Relaxed structures from a DFT study of interstitial H at the 1/2⟨110⟩ edge dislocation in Pd (Fm-3m)

They can include metastable forms and reference structures, such as a clean host or a free molecule. Learned potentials proposed many of the starting structures, and made any amorphous part.

The defect in the dipole's cell (HPd744), relaxed in PBEsol with the first 496 atoms held:
745
Lattice="42.7653 0 0 0.0709 26.8455 2.3746 0 0 9.4982" pbc="T T T"
Pd 17.099 1.223 0.717
Pd 42.672 1.163 0.729
Pd 2.759 1.301 0.702
Pd 5.615 1.403 0.681
Pd 8.49 1.445 0.675
Pd 11.375 1.429 0.677
Pd 14.242 1.353 0.69
Pd 28.56 7.422 0.691
Pd 31.296 7.415 0.692
Pd 34.032 7.45 0.688
Pd 25.825 7.469 0.686
Pd 36.768 7.527 0.678
Pd 23.094 7.56 0.677
Pd 17.703 7.836 0.699
Pd 2.09 7.926 0.721
Pd 36.985 0.884 0.775
Pd 39.826 1.018 0.753
Pd 15.075 7.994 0.783
Pd 4.701 8.055 0.832
Pd 12.482 8.064 0.921
Pd 9.889 8.043 1.013
Pd 7.291 8.064 0.969
Pd 1.243 3.424 1.444
Pd 15.761 3.484 1.424
Pd 4.111 3.552 1.403
Pd 7.01 3.616 1.367
Pd 9.948 3.619 1.358
Pd 12.875 3.589 1.381
Pd 35.514 3.035 1.523
Pd 38.33 3.146 1.502
Pd 18.623 3.336 1.463
Pd 41.16 3.28 1.475
Pd 27.237 9.691 1.487
Pd 29.941 9.666 1.484
Pd 32.646 9.678 1.485
Pd 35.349 9.732 1.488
Pd 24.538 9.759 1.493
Pd 38.043 9.832 1.492
Pd 21.853 9.876 1.502
Pd 19.187 10.027 1.525
Pd 40.721 9.968 1.505
Pd 0.616 10.122 1.538
Pd 16.535 10.191 1.566
Pd 3.267 10.27 1.586
Pd 5.924 10.349 1.65
Pd 13.882 10.313 1.624
Pd 37.923 16.639 1.573
Pd 40.577 16.795 1.613
Pd 0.483 16.94 1.633
Pd 16.674 16.993 1.633
Pd 3.171 17.056 1.639
Pd 5.872 17.128 1.643
Pd 11.281 17.143 1.644
Pd 13.982 17.092 1.639
Pd 8.577 17.154 1.645
Pd 11.226 10.348 1.686
Pd 8.577 10.352 1.699
Pd 8.475 5.786 1.98
Pd 11.438 5.781 2
Pd 14.426 5.729 2.107
Pd 5.493 5.775 2.059
Pd 39.642 5.413 2.242
Pd 20.17 5.457 2.229
Pd 42.453 5.544 2.21
Pd 17.334 5.599 2.187
Pd 2.546 5.68 2.16
Pd 31.3 5.176 2.292
Pd 34.073 5.216 2.284
Pd 22.97 5.331 2.259
Pd 36.852 5.298 2.267
Pd 33.977 11.957 2.293
Pd 36.66 12.037 2.307
Pd 20.579 12.222 2.337
Pd 39.332 12.167 2.324
Pd 41.996 12.32 2.348
Pd 4.317 26.004 2.342
Pd 12.827 26.043 2.337
Pd 7.152 26.075 2.332
Pd 9.99 26.089 2.332
Pd 17.918 12.384 2.362
Pd 1.894 12.47 2.375
Pd 15.253 12.525 2.39
Pd 4.564 12.58 2.404
Pd 7.238 12.622 2.434
Pd 9.909 12.623 2.443
Pd 12.581 12.602 2.422
Pd 39.099 18.989 2.442
Pd 4.473 19.346 2.444
Pd 15.414 19.299 2.449
Pd 7.209 19.397 2.438
Pd 9.945 19.406 2.438
Pd 12.681 19.374 2.441
Pd 38.553 25.603 2.409
Pd 41.402 25.748 2.385
Pd 1.48 25.888 2.362
Pd 15.665 25.943 2.352
Pd 41.786 19.131 2.461
Pd 1.74 19.254 2.455
Pd 9.933 1.444 3.05
Pd 21.734 7.62 3.048
Pd 38.132 7.58 3.047
Pd 40.849 7.706 3.042
Pd 38.405 0.949 3.139
Pd 41.248 1.09 3.115
Pd 1.333 1.235 3.09
Pd 15.671 1.293 3.078
Pd 4.186 1.359 3.065
Pd 7.05 1.432 3.051
Pd 12.811 1.399 3.056
Pd 27.192 7.44 3.064
Pd 29.928 7.414 3.066
Pd 32.664 7.428 3.065
Pd 24.458 7.51 3.056
Pd 35.4 7.484 3.058
Pd 0.767 7.849 3.065
Pd 19.036 7.759 3.056
Pd 16.382 7.917 3.107
Pd 3.401 8 3.143
Pd 35.302 14.25 3.103
Pd 37.971 14.367 3.131
Pd 13.777 8.047 3.224
Pd 40.634 14.519 3.158
Pd 0.533 14.671 3.181
Pd 16.62 14.729 3.186
Pd 3.207 14.797 3.197
Pd 13.942 14.833 3.203
Pd 5.89 14.87 3.212
Pd 8.575 14.893 3.223
Pd 11.259 14.882 3.219
Pd 3.027 21.535 3.233
Pd 5.805 21.612 3.218
Pd 8.577 21.646 3.212
Pd 11.348 21.633 3.215
Pd 14.124 21.575 3.226
Pd 5.997 8.076 3.279
Pd 40.196 21.293 3.289
Pd 0.238 21.423 3.258
Pd 8.589 8.047 3.383
Pd 11.187 8.053 3.356
Pd 8.476 3.621 3.733
Pd 11.417 3.611 3.74
Pd 17.194 3.412 3.819
Pd 42.581 3.352 3.835
Pd 2.674 3.493 3.799
Pd 14.322 3.546 3.776
Pd 5.555 3.595 3.758
Pd 36.921 3.086 3.888
Pd 39.743 3.211 3.863
Pd 25.887 9.719 3.865
Pd 28.589 9.673 3.86
Pd 31.293 9.667 3.858
Pd 33.998 9.699 3.861
Pd 23.193 9.812 3.871
Pd 36.698 9.776 3.864
Pd 20.518 9.949 3.886
Pd 39.384 9.897 3.871
Pd 42.053 10.044 3.894
Pd 17.86 10.109 3.918
Pd 1.941 10.2 3.935
Pd 4.595 10.321 3.991
Pd 12.553 10.34 4.032
Pd 15.209 10.262 3.968
Pd 39.249 16.718 3.97
Pd 41.91 16.87 4
Pd 1.825 17.003 4.012
Pd 15.33 17.049 4.011
Pd 4.52 17.098 4.015
Pd 7.224 17.146 4.019
Pd 12.632 17.124 4.016
Pd 9.929 17.153 4.02
Pd 41.49 23.557 4.024
Pd 1.553 23.69 3.998
Pd 15.594 23.741 3.99
Pd 4.367 23.796 3.978
Pd 12.782 23.831 3.973
Pd 7.174 23.86 3.968
Pd 9.977 23.872 3.967
Pd 9.901 10.349 4.076
Pd 7.252 10.355 4.055
Pd 38.644 23.414 4.054
Pd 6.989 5.788 4.382
Pd 9.954 5.783 4.352
Pd 12.933 5.767 4.423
Pd 4.006 5.738 4.491
Pd 15.892 5.67 4.529
Pd 21.572 5.391 4.62
Pd 38.245 5.352 4.63
Pd 18.758 5.527 4.585
Pd 41.043 5.477 4.601
Pd 1.108 5.613 4.563
Pd 32.686 5.19 4.664
Pd 35.461 5.252 4.652
Pd 32.635 11.937 4.661
Pd 35.319 11.989 4.675
Pd 21.912 12.145 4.7
Pd 37.998 12.097 4.69
Pd 40.665 12.242 4.71
Pd 19.249 12.303 4.723
Pd 0.562 12.397 4.736
Pd 42.824 25.82 4.747
Pd 2.899 25.951 4.726
Pd 5.735 26.046 4.71
Pd 14.246 25.999 4.718
Pd 8.571 26.089 4.706
Pd 11.409 26.073 4.708
Pd 3.228 12.533 4.763
Pd 16.587 12.46 4.75
Pd 5.901 12.609 4.794
Pd 8.574 12.625 4.817
Pd 11.244 12.617 4.81
Pd 13.917 12.572 4.78
Pd 37.772 18.913 4.79
Pd 40.437 19.062 4.831
Pd 0.378 19.195 4.834
Pd 3.105 19.305 4.824
Pd 14.048 19.342 4.819
Pd 5.841 19.377 4.815
Pd 8.577 19.406 4.812
Pd 11.313 19.395 4.813
Pd 39.978 25.675 4.771
Pd 5.615 1.403 5.43
Pd 8.49 1.445 5.424
Pd 11.375 1.429 5.426
Pd 14.242 1.353 5.44
Pd 28.56 7.422 5.44
Pd 31.296 7.415 5.441
Pd 34.032 7.45 5.437
Pd 25.825 7.469 5.435
Pd 36.768 7.527 5.427
Pd 23.094 7.56 5.426
Pd 39.493 7.641 5.417
Pd 20.381 7.686 5.423
Pd 17.703 7.836 5.448
Pd 42.196 7.776 5.423
Pd 36.985 0.884 5.524
Pd 39.826 1.018 5.502
Pd 17.099 1.223 5.466
Pd 42.672 1.163 5.478
Pd 2.759 1.301 5.452
Pd 2.09 7.926 5.47
Pd 15.075 7.994 5.532
Pd 36.638 14.301 5.492
Pd 39.303 14.441 5.519
Pd 41.965 14.597 5.545
Pd 4.701 8.055 5.581
Pd 1.869 14.739 5.564
Pd 17.954 14.658 5.551
Pd 4.548 14.841 5.579
Pd 15.282 14.788 5.569
Pd 7.233 14.886 5.593
Pd 9.917 14.891 5.597
Pd 12.601 14.864 5.586
Pd 41.603 21.359 5.647
Pd 1.634 21.482 5.619
Pd 15.515 21.529 5.611
Pd 4.417 21.579 5.599
Pd 7.191 21.635 5.588
Pd 9.963 21.645 5.587
Pd 12.735 21.609 5.594
Pd 7.291 8.064 5.718
Pd 12.482 8.064 5.67
Pd 38.778 21.224 5.683
Pd 9.889 8.043 5.763
Pd 7.01 3.616 6.116
Pd 9.948 3.619 6.107
Pd 12.875 3.589 6.13
Pd 18.623 3.336 6.212
Pd 41.16 3.28 6.225
Pd 1.243 3.424 6.193
Pd 15.761 3.484 6.173
Pd 4.111 3.552 6.153
Pd 27.237 9.691 6.236
Pd 29.941 9.666 6.233
Pd 32.646 9.678 6.234
Pd 35.349 9.732 6.237
Pd 24.538 9.759 6.242
Pd 38.043 9.832 6.241
Pd 35.514 3.035 6.272
Pd 38.33 3.146 6.251
Pd 21.853 9.876 6.251
Pd 19.187 10.027 6.274
Pd 40.721 9.968 6.254
Pd 0.616 10.122 6.287
Pd 16.535 10.191 6.316
Pd 3.267 10.27 6.336
Pd 37.923 16.639 6.322
Pd 5.771 23.834 6.346
Pd 8.575 23.873 6.341
Pd 11.379 23.858 6.343
Pd 5.924 10.349 6.399
Pd 11.226 10.348 6.435
Pd 13.882 10.313 6.373
Pd 8.577 10.352 6.448
Pd 40.577 16.795 6.362
Pd 0.483 16.94 6.382
Pd 16.674 16.993 6.382
Pd 3.171 17.056 6.388
Pd 5.872 17.128 6.392
Pd 11.281 17.143 6.393
Pd 13.982 17.092 6.388
Pd 8.577 17.154 6.395
Pd 40.069 23.486 6.413
Pd 0.141 23.626 6.385
Pd 2.961 23.748 6.362
Pd 14.187 23.792 6.355
Pd 8.475 5.786 6.729
Pd 11.438 5.781 6.749
Pd 5.493 5.775 6.808
Pd 17.334 5.599 6.937
Pd 2.546 5.68 6.909
Pd 14.426 5.729 6.856
Pd 31.3 5.176 7.041
Pd 34.073 5.216 7.034
Pd 22.97 5.331 7.008
Pd 36.852 5.298 7.016
Pd 39.642 5.413 6.991
Pd 20.17 5.457 6.978
Pd 42.453 5.544 6.959
Pd 33.977 11.957 7.042
Pd 36.66 12.037 7.057
Pd 20.579 12.222 7.086
Pd 39.332 12.167 7.073
Pd 41.996 12.32 7.097
Pd 17.918 12.384 7.111
Pd 1.894 12.47 7.124
Pd 15.253 12.525 7.139
Pd 41.402 25.748 7.134
Pd 1.48 25.888 7.111
Pd 15.665 25.943 7.102
Pd 4.317 26.004 7.091
Pd 12.827 26.043 7.086
Pd 7.152 26.075 7.082
Pd 9.99 26.089 7.081
Pd 4.564 12.58 7.153
Pd 7.238 12.622 7.183
Pd 9.909 12.623 7.192
Pd 12.581 12.602 7.171
Pd 39.099 18.989 7.191
Pd 41.786 19.131 7.21
Pd 1.74 19.254 7.204
Pd 4.473 19.346 7.193
Pd 15.414 19.299 7.198
Pd 7.209 19.397 7.187
Pd 9.945 19.406 7.187
Pd 12.681 19.374 7.19
Pd 38.553 25.603 7.159
Pd 1.333 1.235 7.839
Pd 15.671 1.293 7.827
Pd 4.186 1.359 7.814
Pd 7.05 1.432 7.799
Pd 9.933 1.444 7.799
Pd 12.811 1.399 7.805
Pd 27.192 7.44 7.813
Pd 29.928 7.414 7.815
Pd 32.664 7.428 7.814
Pd 24.458 7.51 7.805
Pd 35.4 7.484 7.807
Pd 21.734 7.62 7.797
Pd 38.132 7.58 7.796
Pd 40.849 7.706 7.791
Pd 0.767 7.849 7.814
Pd 19.036 7.759 7.804
Pd 38.405 0.949 7.887
Pd 41.248 1.09 7.864
Pd 16.382 7.917 7.856
Pd 3.401 8 7.892
Pd 35.302 14.25 7.852
Pd 37.971 14.367 7.88
Pd 40.634 14.519 7.907
Pd 0.533 14.671 7.93
Pd 16.62 14.729 7.935
Pd 3.207 14.797 7.946
Pd 13.777 8.047 7.973
Pd 5.997 8.076 8.028
Pd 13.942 14.833 7.953
Pd 5.89 14.87 7.961
Pd 8.575 14.893 7.972
Pd 11.259 14.883 7.968
Pd 40.196 21.293 8.038
Pd 0.238 21.423 8.007
Pd 3.027 21.535 7.982
Pd 5.805 21.612 7.967
Pd 8.577 21.646 7.961
Pd 11.348 21.633 7.964
Pd 14.124 21.575 7.975
Pd 8.589 8.047 8.132
Pd 11.187 8.053 8.105
Pd 2.674 3.493 8.548
Pd 14.322 3.546 8.525
Pd 5.555 3.595 8.507
Pd 8.476 3.621 8.482
Pd 11.417 3.611 8.489
Pd 36.921 3.086 8.637
Pd 39.743 3.211 8.612
Pd 17.194 3.412 8.568
Pd 42.581 3.352 8.584
Pd 25.887 9.719 8.614
Pd 28.589 9.673 8.609
Pd 31.293 9.667 8.607
Pd 33.998 9.699 8.61
Pd 23.193 9.812 8.62
Pd 36.698 9.776 8.613
Pd 20.518 9.949 8.635
Pd 39.384 9.897 8.62
Pd 42.053 10.044 8.642
Pd 17.86 10.109 8.667
Pd 1.941 10.2 8.684
Pd 4.595 10.321 8.74
Pd 15.209 10.262 8.717
Pd 39.249 16.718 8.719
Pd 41.91 16.87 8.749
Pd 1.553 23.69 8.748
Pd 15.594 23.741 8.739
Pd 4.367 23.796 8.727
Pd 12.782 23.831 8.722
Pd 7.174 23.86 8.717
Pd 9.977 23.872 8.716
Pd 9.901 10.349 8.825
Pd 12.553 10.34 8.781
Pd 7.252 10.355 8.804
Pd 1.825 17.003 8.761
Pd 15.33 17.049 8.76
Pd 4.52 17.098 8.764
Pd 7.224 17.146 8.768
Pd 12.632 17.124 8.765
Pd 9.929 17.153 8.769
Pd 38.644 23.414 8.804
Pd 41.49 23.557 8.773
Pd 6.989 5.788 9.131
Pd 9.954 5.783 9.101
Pd 4.006 5.738 9.24
Pd 12.933 5.767 9.172
Pd 18.758 5.527 9.334
Pd 1.108 5.613 9.312
Pd 15.892 5.67 9.278
Pd 32.686 5.19 9.413
Pd 35.461 5.252 9.401
Pd 21.572 5.391 9.368
Pd 38.245 5.352 9.379
Pd 41.043 5.477 9.35
Pd 32.635 11.937 9.41
Pd 35.319 11.989 9.424
Pd 21.912 12.145 9.449
Pd 37.998 12.097 9.438
Pd 40.665 12.242 9.459
Pd 19.249 12.303 9.472
Pd 0.562 12.397 9.485
Pd 3.228 12.533 9.512
Pd 16.587 12.46 9.499
Pd 5.901 12.609 9.543
Pd 13.917 12.572 9.529
Pd 37.772 18.913 9.539
Pd 39.978 25.675 9.52
Pd 42.824 25.82 9.496
Pd 2.899 25.951 9.474
Pd 5.735 26.046 9.459
Pd 14.246 25.999 9.467
Pd 8.571 26.089 9.455
Pd 11.409 26.073 9.457
Pd 8.574 12.625 9.566
Pd 11.244 12.617 9.559
Pd 40.437 19.062 9.58
Pd 0.378 19.195 9.583
Pd 3.105 19.305 9.573
Pd 14.048 19.342 9.568
Pd 5.841 19.377 9.564
Pd 8.577 19.406 9.561
Pd 11.313 19.395 9.562
Pd 39.493 7.641 10.166
Pd 20.381 7.686 10.172
Pd 42.196 7.776 10.172
Pd 36.638 14.301 10.241
Pd 39.303 14.441 10.268
Pd 41.965 14.597 10.294
Pd 1.869 14.739 10.313
Pd 17.954 14.658 10.3
Pd 4.548 14.841 10.328
Pd 15.282 14.788 10.318
Pd 7.233 14.886 10.342
Pd 9.917 14.891 10.346
Pd 12.601 14.864 10.335
Pd 4.417 21.579 10.348
Pd 7.191 21.635 10.337
Pd 9.963 21.645 10.336
Pd 12.735 21.609 10.343
Pd 38.778 21.224 10.432
Pd 41.603 21.359 10.396
Pd 1.634 21.482 10.368
Pd 15.515 21.529 10.36
Pd 0.141 23.626 11.134
Pd 2.961 23.748 11.111
Pd 5.771 23.834 11.095
Pd 14.187 23.792 11.104
Pd 8.575 23.873 11.09
Pd 11.379 23.858 11.092
Pd 40.069 23.486 11.162
Pd 19.951 1.073 0.743
Pd 28.477 0.743 0.793
Pd 31.315 0.735 0.795
Pd 25.639 0.811 0.784
Pd 34.15 0.784 0.791
Pd 22.798 0.93 0.767
Pd 29.904 2.947 1.536
Pd 27.1 2.982 1.53
Pd 32.708 2.966 1.534
Pd 24.289 3.067 1.515
Pd 21.464 3.191 1.492
Pd 24.654 16.54 1.534
Pd 27.313 16.466 1.468
Pd 32.614 16.463 1.456
Pd 35.271 16.509 1.519
Pd 22.005 16.693 1.584
Pd 19.349 16.853 1.617
Pd 28.673 18.759 2.136
Pd 31.271 18.765 2.131
Pd 33.861 18.745 2.244
Pd 25.754 5.237 2.279
Pd 28.529 5.184 2.29
Pd 28.609 11.932 2.285
Pd 31.293 11.927 2.282
Pd 25.925 11.976 2.3
Pd 23.246 12.075 2.317
Pd 26.085 18.747 2.271
Pd 36.46 18.837 2.373
Pd 23.482 18.887 2.393
Pd 20.831 19.044 2.447
Pd 27.078 25.416 2.441
Pd 24.211 25.517 2.425
Pd 35.702 25.476 2.435
Pd 21.357 25.657 2.4
Pd 18.507 25.807 2.376
Pd 18.135 19.184 2.456
Pd 29.961 25.376 2.451
Pd 32.841 25.395 2.45
H 27.021 21.777 2.787
Pd 21.375 1 3.131
Pd 18.525 1.149 3.106
Pd 27.286 14.209 3.081
Pd 29.957 14.193 3.062
Pd 32.628 14.199 3.073
Pd 24.612 14.279 3.113
Pd 21.947 14.418 3.14
Pd 29.897 0.732 3.17
Pd 27.058 0.768 3.163
Pd 32.734 0.754 3.17
Pd 35.568 0.829 3.159
Pd 24.218 0.866 3.151
Pd 19.286 14.579 3.165
Pd 16.906 21.474 3.248
Pd 22.533 21.206 3.317
Pd 37.348 21.156 3.334
Pd 19.703 21.346 3.277
Pd 25.409 21.065 3.396
Pd 34.42 21.051 3.427
Pd 28.519 21.023 3.528
Pd 31.442 21.032 3.518
Pd 28.639 16.467 3.816
Pd 31.288 16.463 3.809
Pd 25.696 3.018 3.898
Pd 28.502 2.957 3.908
Pd 31.306 2.95 3.911
Pd 34.111 2.996 3.905
Pd 22.878 3.125 3.879
Pd 20.046 3.262 3.853
Pd 25.983 16.491 3.878
Pd 33.942 16.475 3.862
Pd 23.33 16.611 3.935
Pd 36.598 16.566 3.922
Pd 20.679 16.774 3.977
Pd 18.014 16.927 4.001
Pd 21.254 23.469 4.044
Pd 18.416 23.615 4.015
Pd 27.014 23.231 4.129
Pd 32.893 23.209 4.132
Pd 24.109 23.329 4.085
Pd 35.781 23.282 4.095
Pd 29.97 23.207 4.151
Pd 29.973 18.773 4.493
Pd 24.364 5.279 4.645
Pd 32.568 18.748 4.551
Pd 27.376 18.751 4.572
Pd 27.143 5.204 4.66
Pd 29.915 5.174 4.666
Pd 27.267 11.949 4.667
Pd 29.951 11.927 4.656
Pd 24.585 12.018 4.683
Pd 24.784 18.803 4.718
Pd 35.158 18.775 4.689
Pd 17.085 25.878 4.738
Pd 22.162 18.966 4.802
Pd 19.487 19.116 4.83
Pd 16.777 19.245 4.828
Pd 28.519 25.387 4.821
Pd 31.408 25.383 4.828
Pd 34.275 25.429 4.82
Pd 25.64 25.457 4.808
Pd 37.129 25.535 4.797
Pd 22.781 25.586 4.788
Pd 19.93 25.733 4.763
Pd 28.622 14.198 5.443
Pd 31.293 14.193 5.438
Pd 28.476 0.741 5.541
Pd 31.314 0.733 5.545
Pd 25.64 0.809 5.532
Pd 34.151 0.785 5.541
Pd 22.799 0.927 5.515
Pd 19.951 1.073 5.493
Pd 25.949 14.235 5.472
Pd 33.966 14.216 5.462
Pd 23.279 14.342 5.501
Pd 20.617 14.498 5.528
Pd 18.304 21.413 5.636
Pd 23.982 21.134 5.73
Pd 35.895 21.095 5.748
Pd 21.116 21.277 5.669
Pd 26.971 21.041 5.853
Pd 29.968 21.034 5.913
Pd 32.924 21.033 5.858
Pd 21.465 3.19 6.241
Pd 27.312 16.472 6.219
Pd 29.964 16.467 6.178
Pd 32.614 16.463 6.205
Pd 29.904 2.946 6.285
Pd 27.1 2.981 6.279
Pd 32.707 2.966 6.283
Pd 24.289 3.066 6.264
Pd 24.655 16.539 6.285
Pd 35.271 16.509 6.268
Pd 22.005 16.692 6.332
Pd 19.349 16.853 6.366
Pd 37.215 23.344 6.448
Pd 22.684 23.394 6.436
Pd 19.834 23.543 6.404
Pd 17.003 23.681 6.376
Pd 28.486 23.201 6.508
Pd 31.432 23.202 6.519
Pd 34.341 23.235 6.49
Pd 25.56 23.259 6.473
Pd 28.673 18.767 6.888
Pd 31.272 18.765 6.88
Pd 25.754 5.236 7.028
Pd 28.529 5.183 7.039
Pd 28.609 11.933 7.034
Pd 31.293 11.927 7.031
Pd 25.925 11.976 7.049
Pd 33.862 18.745 6.993
Pd 26.083 18.76 7.02
Pd 23.246 12.075 7.066
Pd 36.46 18.837 7.122
Pd 23.48 18.885 7.143
Pd 18.507 25.807 7.125
Pd 20.83 19.043 7.196
Pd 18.135 19.184 7.205
Pd 27.077 25.41 7.186
Pd 29.959 25.373 7.197
Pd 32.843 25.397 7.201
Pd 24.214 25.513 7.172
Pd 35.703 25.476 7.185
Pd 21.357 25.656 7.15
Pd 27.286 14.21 7.83
Pd 29.958 14.192 7.81
Pd 32.629 14.199 7.822
Pd 29.894 0.729 7.918
Pd 27.058 0.769 7.912
Pd 32.732 0.752 7.918
Pd 35.568 0.829 7.908
Pd 24.221 0.864 7.899
Pd 21.377 0.998 7.879
Pd 18.525 1.149 7.854
Pd 24.612 14.28 7.862
Pd 21.947 14.418 7.889
Pd 19.286 14.579 7.914
Pd 19.705 21.346 8.025
Pd 16.907 21.474 7.997
Pd 25.454 21.079 8.146
Pd 22.536 21.204 8.064
Pd 37.348 21.156 8.084
Pd 34.418 21.052 8.176
Pd 28.471 21.035 8.261
Pd 31.443 21.031 8.269
Pd 25.696 3.019 8.647
Pd 22.879 3.125 8.628
Pd 20.046 3.261 8.602
Pd 25.983 16.493 8.627
Pd 28.641 16.462 8.564
Pd 31.289 16.463 8.558
Pd 33.942 16.475 8.611
Pd 31.305 2.949 8.659
Pd 28.502 2.958 8.657
Pd 34.11 2.995 8.653
Pd 23.33 16.612 8.685
Pd 36.598 16.566 8.671
Pd 20.679 16.774 8.726
Pd 18.014 16.927 8.75
Pd 24.118 23.322 8.824
Pd 35.781 23.282 8.844
Pd 21.257 23.468 8.793
Pd 18.416 23.614 8.764
Pd 27.015 23.224 8.855
Pd 29.957 23.198 8.888
Pd 32.891 23.209 8.883
Pd 29.973 18.771 9.238
Pd 27.381 18.744 9.317
Pd 32.568 18.748 9.301
Pd 27.143 5.204 9.409
Pd 29.915 5.174 9.415
Pd 24.364 5.28 9.394
Pd 27.267 11.948 9.415
Pd 29.951 11.926 9.405
Pd 24.584 12.018 9.432
Pd 35.158 18.775 9.438
Pd 24.789 18.812 9.464
Pd 37.129 25.535 9.547
Pd 22.786 25.582 9.536
Pd 19.932 25.732 9.512
Pd 17.085 25.878 9.487
Pd 22.162 18.966 9.551
Pd 19.487 19.116 9.579
Pd 16.776 19.245 9.577
Pd 28.514 25.384 9.568
Pd 31.401 25.377 9.575
Pd 34.274 25.428 9.57
Pd 25.645 25.456 9.555
Pd 25.949 14.234 10.221
Pd 28.623 14.195 10.191
Pd 31.293 14.193 10.187
Pd 33.966 14.217 10.211
Pd 23.278 14.343 10.25
Pd 20.616 14.498 10.277
Pd 21.112 21.276 10.418
Pd 18.303 21.413 10.385
Pd 23.963 21.134 10.46
Pd 35.896 21.095 10.497
Pd 26.945 21.039 10.558
Pd 29.967 21.031 10.641
Pd 32.926 21.032 10.607
Pd 29.964 16.465 10.927
Pd 17.003 23.681 11.125
Pd 28.494 23.211 11.247
Pd 34.341 23.235 11.239
Pd 25.546 23.274 11.212
Pd 37.215 23.344 11.197
Pd 22.683 23.394 11.184
Pd 19.833 23.543 11.152
Pd 31.427 23.199 11.266
